Calculated properties

formula & symmetry & case & functional & remark & result \\
\hline
LaZr$_2$N$_3$ & P$\bar{3}$m1 & - & DFT-r2SCAN & - & formation enthalpy -1.83 eV atom⁻¹ \\
ZrMn$_3$SnB & P6/mmm & - & DFT-r2SCAN & the magnetic order is undecided & maximum magnetic moment on an individual atom 2.45 μ_B; magnetization 0.00 T; magnitude of the spin polarization at the Fermi level 0.00 %; energy gain of the FM state over the most stable alternative spin configuration -2 meV per magnetic atom \\
Al2SbAs & P-4m2 & - & r2SCAN+rVV10 & - & area fraction of {001} facets in the Wulff shape 0.0 % \\
Ac$_2$CdO$_4$ & Pbca & - & DFT-r2SCAN & - & self-trapped hole (STH) binding energy 0.18 eV; hole polaron level above the VBM 0.87 eV \\
Zr$_5$TlB$_8$Bi & P3m1 & - & r2SCAN+rVV10 & - & B$_0$ 120 GPa \\
Cd$_6$Te$_5$S & P$\bar{4}$2$_1$m & - & DFT-r2SCAN & - & ion-clamped dielectric constant (r²SCAN) 7.24 \\
LiZnVO4 & R3 & neutral O vacancy, O-rich & DFT-r2SCAN & - & ΔE$_f$ 4.80 eV \\
Ag$_2$HfI$_2$Cl$_4$ & P2/c & S on the Cl site & the study of a defect in DD-RSH-CAM (on r2SCAN+rVV10's structures) & - & defect acceptor ionization energy E$_A$ − E$_V$ from DD-RSH-CAM 0.47 eV; DD-RSH-CAM depth of the defect's deepest level from the nearer band edge 0.47 eV \\
Ca$_3$SnTe$_4$ & Pm$\bar{3}$m & - & DFT-HSE06 & - & calculated E$_g$ 0.70 eV \\
VSiN3 & P-3m1 & - & DFT-HSE06 & - & calculated direct band gap 1.25 eV \\
Co$_2$TeO$_6$ & R$\bar{3}$ & - & r2SCAN+U+rVV10 & - & net magnetic moment μ 0.00 μ_B/atom \\
La$_6$Zn$_2$O$_6$Te$_2$Se$_3$ & Imm2 & - & DFT-r2SCAN & - & B$_0$ 70 GPa \\
Be2(BO3)F & Pbca & (010) surface & DFT-r2SCAN & - & ionization potential 8.15 eV \\
Y$_7$H$_2$O$_7$F$_5$ & C2/m & - & DFT-HSE06 & - & calculated E$_g$ 4.52 eV \\
GdPaZr$_6$O$_{16}$ & I$\bar{4}$m2 & - & DFT-r2SCAN & the magnetic order is undecided & maximum magnetic moment on an individual atom 6.87 μ_B; magnetization 0.29 T; energy gain of the FM state over the most stable alternative spin configuration -1 meV per magnetic atom \\
Li$_2$SrAl$_2$O$_2$N$_2$ & P4$_2$/m & - & an estimate of Ce³⁺'s light (r2SCAN+U ΔSCF and a learned potential's force constants) & - & Ce(III) luminescence Stokes shift (est.) 0.11 eV; estimated bandwidth of each component of the Ce³⁺ emission doublet at room temperature 139 meV \\